formula; space group; theory; volume [Å³ per atom]
Zn2Ni3SbO8; C2/m; HSE06 hybrid DFT; 11
Ca3Ti2O7; I4/mmm; HSE06 hybrid DFT; 12